{"compound": "(100)-oriented SrIn5O8 surface", "space_group": "F-43m", "method": "DFT (r2SCAN)", "work function [eV]": 4.02}
{"compound": "CuAu-ordered GaAlAs2", "space_group": "P-4m2", "method": "r2SCAN+rVV10", "density [g/cm³]": 4.52, "energy above competing phases [meV/atom]": 4, "cohesive energy [eV/atom]": 3.74}
{"compound": "Hf2ON", "space_group": "P-3m1", "method": "optB86b-vdW", "net moment [μB/atom]": 0.00}
{"compound": "Ti4GaC2", "space_group": "Cmcm", "method": "r2SCAN+rVV10, for the best-conducting or the mean polarisation", "remark": "above a zero of ε1 at 1.23 eV that is too damped to count", "energy of the lowest plasmon for the best-conducting or the mean polarisation [eV]": 18.90}